Calculated properties

We ran DFT-PBEsol on NiPdPtRu (Pmmm, no. 47) (+3% shear strain between [001] and [010]) (remark: doubtful) and found that its average band velocity magnitude at E_F is 2.977 10⁵ m/s.